We ran transition-state theory on optB88-vdW//r2SCAN+rVV10 on bis(2,4-dimethylpentadienyl)ruthenium adsorbed on a full inhibitor layer of acetylacetone (enol) (bound by Hacac + NH2* → C5H7O2* + NH3; 3.4 per nm²) on amorphous Si3N4 with 4.3×10¹⁴ cm⁻² NH2 and 4.3×10¹⁴ cm⁻² NH (1.16 nm² supercell) (remark: not checked against measurements; one patch of a glass that a learned potential made; the slab has a lower form; with estimated vibrations) and found that its log10 of the rate constant of molecular desorption in s⁻¹ (150 °C) is 9.4, its log10 of the rate constant of molecular desorption in s⁻¹ (250 °C) is 11.3 and its log10 of the rate constant of molecular desorption in s⁻¹ (350 °C) is 12.5.

We ran HSE06 on r2SCAN+rVV10 geometries on polar orthorhombic (Pca21) Hf0.5Zr0.5O2 with Ga on 6.25% of the cation sites and compensating vacancies on 1.56% of the O sites ((001)-oriented film at 0% biaxial strain, single Hf15Zr15Ga2O63 special quasirandom structure, lowest unconstrained polarization-switching path found for 32 formula units) (remark: not checked against measurements) and found that its switching barrier is 25.2 meV per formula unit.

When [Sn(NH3)(H2O)5]²⁺(aq) (distorted pentagonal pyramidal, singlet) is calculated with B3LYP-D4/C-PCM with no outer waters, the bond length from Sn to ammonia is 2.293 Å, the shortest bond length from Sn to water is 2.580 Å and the longest bond length from Sn to water is 2.626 Å.

When the B step (close-packed, with a triangular microfacet) on the (111) surface of NiSi2 (fluorite structure, unreconstructed, terrace ending in a whole Si-Ni-Si layer, one layer high, from the vicinal (553) surface with terraces 14.3 Å wide, lowest-energy edge termination in PBEsol at midway chemical potentials, whose least coordinated atom is Ni with 6 neighbours, stoichiometric) is calculated with RPBE on rescaled PBEsol geometries (remark: the same calculation in r2SCAN+rVV10 missed its lab check; not converged with the slab's thickness or the k-mesh), the step formation energy per period is 276 meV and the step formation energy per length is 71.2 meV/Å.

When an O atom (neighbours Ga at 1.82 Å (which has 4 O), Zn at 1.99 Å (4 O), In at 2.09 Å (5 O)) in low-density amorphous InGaZnO4 (5.53 g/cm³) (defect-free, melt-quenched sample 3, broadened by 1 eV, energy scale aligned to the experimental peak of ZnO) is calculated with r2SCAN with a full core hole (remark: not checked against measurements; a learned potential made the glass), the peak cross-section of the O K-edge absorption (1st of 2 peaks) is 1.12 Mb and the peak cross-section of the O K-edge absorption (2nd of 2 peaks) is 0.43 Mb.

We ran transition-state theory on optB88-vdW//r2SCAN+rVV10 on the reaction HfI4 → HfI3* + I* at a full inhibitor layer of butanal (bound by butanal → C4H7O* + ½ H2; 3.8 per nm²), less one molecule per cell, on bare Ru(0001) surface (lateral cell area 1.57 nm², under 10 Pa of gas) (remark: not checked against measurements; from a constrained structure, not a true saddle; the inhibitors move aside, over an unknown barrier; with estimated vibrations) and found that its log10 of the reverse rate constant in s⁻¹ (250 °C) is 9.9 and its log10 of the reaction probability per collision (250 °C) is 0.0.

We ran r2SCAN-D4/SMD//B3LYP-D4 with no outer waters on the solution-phase exchange [NbO(OH)4(H2O)]⁻ + HF ⇄ [NbOF(OH)3(H2O)]⁻ + H2O (solvent: water) (remark: not checked against measurements, and ωB97M-V/SMD's mean absolute error on binding constants is 8.1 log units) and found that its log10 of the equilibrium constant at 25 °C is 12.0.

We ran r2SCAN+rVV10 on N2O adsorbed on α-cristobalite SiO2(101) with 4.9 Si-CH3 per nm² (not dissociated, surface concentration 0.61E14 cm-2) (remark: not checked against measurements; at best metastable, as a reacted form is lower in r2SCAN+rVV10) and found that its adsorption energy (negative if bound) is -0.24 eV.

We ran optB88-vdW//rev-vdW-DF2 on the reaction Al(C2H5)3Cl* + NiCl* → Al(C2H5)2Cl* + Ni(C2H5)Cl* on the Al/Ni-terminated NiAl(110) surface (remark: the same calculation in rev-vdW-DF2 missed its lab check; only an estimate, as no saddle converged) and found that its activation barrier from the separately adsorbed reactants is 0.10 eV.

We ran scalar-relativistic LDA on an isolated pair of neutral H and Al atoms (lowest electronic state found, relative to the separate atoms) (remark: not checked against measurements) and found that its interaction energy (1.2 Å apart) is -1.245 eV and its interaction energy (1.3 Å apart) is -2.243 eV.

We ran PBEsol on S substituting for Al at the coincidence interface of NiAl(110) with Ru(0001) (one solute atom per 0.93 nm², matched at 8:15 surface cells, rotated by 30°, Ru strained by -0.2% and -2.2%) (remark: the same calculation in r2SCAN missed its lab check; an idealized interface, with no sites tried inside the Ru; the conductor would break within itself first) and found that its Rice-Wang change in the work of separation per solute atom (negative if embrittling) (solute on the Ru fracture surface) is -1.47 eV.

We ran r2SCAN+rVV10//rev-vdW-DF2 on Si2Cl6 adsorbed on Si-terminated Mo3Si(110) (remark: the same calculation in rev-vdW-DF2 missed its lab check) and found that its adsorption energy (negative if bound) is -0.71 eV and its formation energy (against HCl(g), SiH4(g) and H2(g)) is -5.63 eV.